Computed values

compound, symmetry, theory, remark, energy of mixing from Rb2HfCl4Br2 and Cs2HfCl4Br2 in the I4/mmm structure [meV/atom]
CsRbHfCl4Br2, No. 119, r²SCAN+rVV10, doubtful: the cell and its end members may not have kept one structure, 2.288